crystal	space group	system	method	remark	result
MnNi2Si6Zr3	Immm	-	PBE	-	net magnetic moment 0.00 μB/atom
GaLuO3	Imm2	-	MACE-MPA-0 (machine-learned potential)	-	lowest optical phonon at the zone centre (negative if imaginary) -111.1 cm⁻¹
AlAsClCu	R3m	-	PBE+D3	-	formation energy -0.30 eV/atom
vanadyl arsenate (VAsO5)	P-1	+3% equibiaxial strain in (001), other strain components zero	r2SCANh	-	calculated smallest direct gap 2.296 eV
As3S12SbZr2	Pm	-	PET-MAD-S 1.6 (machine-learned potential)	-	shear modulus (Hill average) 6.47 GPa; Young's modulus (Hill average) 17.05 GPa; Poisson's ratio (Hill average) 0.318; longitudinal speed of sound in a polycrystal 2.872 km/s; transverse speed of sound in a polycrystal 1.485 km/s; elastic Debye temperature 161.6 K
InO3Sc	C2/m	+3% isotropic strain within the (010) plane	PBE	doubtful	hole mass (harmonic mean over directions) 2.815 m_e; energy relative to the unstrained cell 18.69 meV/atom
Hg3MgTe5Zn	Imm2	-0.75% isotropic strain within the (100) plane	PBEsol	-	energy relative to the unstrained cell 0.824 meV/atom; mean in-plane stress, positive in tension -0.516 GPa
Li2S4SnZn	I-4	-	MACE-MPA-0 (machine-learned potential)	without LO-TO splitting	highest zone-center phonon frequency 359 cm-1